First-principles data

Q: What does WC give for a neutral Ti-on-Si antisite defect (site 2 of 2) in Ti2Si2MoC5 (#160) (supercell size: 40 atoms)?
A: The DOS within ~0.4 eV of EF is 0.331 states/eV per atom.

Q: What does BEEF-vdW give for neutral interstitial Sc in Sc3As2Te (#139) (supercell size: 30 atoms)?
A: The DOS within ~0.4 eV of EF is 0.563 states/eV per atom.

Q: What does r²SCAN give for Bi substituting for Si (next to 2 Co, 2 Ni and 1 Si) in Hf2CoNi3Si4 (P-4m2) (6.25% Bi)?
A: The DOS within ~0.4 eV of EF is 0.453 states/eV per atom, the spin polarization near EF is 2.18 % and the largest local magnetic moment (spin contribution) is 0.991 μ_B.

Q: What does PBEsol+SOC give for NpIr2Si2 (#129) (remark: not the ground state)?
A: The DOS within ~0.4 eV of EF is 1.379 states/eV per atom, the largest local magnetic moment (spin contribution) is 2.865 μ_B and the max. abs. orbital moment on a single atom is 3.198 μ_B.

Task: estimate the PBEsol result for La2PtZn3Ga4 (#115).
Answer: DOS within ~0.4 eV of EF 0.456 states/eV per atom

Q: What does vdW-DF-cx give for LaYMg4Cd2 (#123)?
A: The DOS within ~0.4 eV of EF is 0.447 states/eV per atom.

Task: estimate the r2SCAN-L result for P at the N position (site 2 of 2) in Nb7C3N4 (#187) (25% P doping).
Answer: DOS within ~0.4 eV of EF 0.508 states/eV per atom

Task: estimate the HISS result for W at the Nb position in ordered Ta2.5Nb0.5Rh (#115) (sublattice concentration 1/4).
Answer: DOS within ~0.4 eV of EF 0.471 states/eV per atom

Q: What does vdW-DF2 give for Hf3Co3Ga (Cmcm)?
A: The DOS within ~0.4 eV of EF is 0.825 states/eV per atom.

Q: What does HSE06 give for Sb at the Nb position in Zr5NbCN5 (#123) (sublattice concentration 1/4)?
A: The DOS within ~0.4 eV of EF is 0.221 states/eV per atom.

Task: estimate the SOGGA result for Mo at the Co position in L21 Co2MnGa (sublattice concentration 1/16) (remark: doubtful).
Answer: DOS within ~0.4 eV of EF 0.814 states/eV per atom, spin polarization near EF 40.70 %, total spin magnetic moment of the cell 30.33 μ_B and largest local magnetic moment (spin contribution) 2.729 μ_B

Q: What does PBEsol give for TiN (titanium(III) nitride)?
A: The DOS within ~0.4 eV of EF is 0.406 states/eV per atom.

Task: estimate the BEEF-vdW result for Ti4Mn3Pd (#123).
Answer: DOS within ~0.4 eV of EF 0.800 states/eV per atom, spin polarization near EF -16.37 % and largest local magnetic moment (spin contribution) 0.351 μ_B

Task: estimate the PBEsol result for Au substituting for Ni in Ru3IrNiAl5 (P4mm) (1 in 4).
Answer: DOS within ~0.4 eV of EF 0.470 states/eV per atom

Task: estimate the HSE06 result for Hg at the Ga position (11-fold site) in TiIrGa5 (#123) (sublattice concentration 1/20) (remark: doubtful: the cells may differ in a second way, such as a distortion that only some of them made, so their differences needn't come from the stated change).
Answer: DOS within ~0.4 eV of EF 0.234 states/eV per atom

Task: estimate the HSE06 result for TiNbWN3 (#156).
Answer: DOS within ~0.4 eV of EF 0.182 states/eV per atom

Q: What does HSEsol give for a neutral Si vacancy defect (next to 6 Ni and 3 Ti) in TiNiSi (#189) (supercell size: 27 atoms)?
A: The DOS within ~0.4 eV of EF is 0.410 states/eV per atom.

Task: estimate the HISS result for Cu substituting for Pd in YPt5Pd2 (Pbam) (1 in 8).
Answer: DOS within ~0.4 eV of EF 0.515 states/eV per atom

Q: What does HSE12s give for Cd at the Pd position in Hf2PdCu2 (#127) (sublattice concentration 1/6)?
A: The DOS within ~0.4 eV of EF is 0.663 states/eV per atom.

Q: What does HISS give for PuGe3 (Pm-3m) (remark: not the ground state; doubtful: the cells may be in different spin or electronic states, so their differences needn't come from the stated change)?
A: The DOS within ~0.4 eV of EF is 0.508 states/eV per atom, the spin polarization near EF is 20.55 % and the largest local magnetic moment (spin contribution) is 4.666 μ_B.

Q: What does HSE06 give for CuMnZrS4 (Imma)?
A: The DOS within ~0.4 eV of EF is 0.208 states/eV per atom, the spin polarization near EF is 96.98 % and the largest local magnetic moment (spin contribution) is 4.158 μ_B.

Q: What does SOGGA give for Sc at the Pt position in L12 VPt3 (sublattice concentration 1/24)?
A: The DOS within ~0.4 eV of EF is 0.994 states/eV per atom, the spin polarization near EF is 65.99 %, the total spin magnetic moment of the cell is 12.34 μ_B and the largest local magnetic moment (spin contribution) is 1.516 μ_B.

Task: estimate the rMS-RPBEl result for P at the Se position (site 3 of 4) in TiMo3Se8 (#25) (sublattice concentration 1/16).
Answer: DOS within ~0.4 eV of EF 0.445 states/eV per atom

Task: estimate the PBEsol result for RhPt2Zn4 (#139).
Answer: DOS within ~0.4 eV of EF 0.289 states/eV per atom, GH 59.83 GPa, E_VRH 160.1 GPa, c11 238.2 GPa, c12 108.5 GPa and c13 149.5 GPa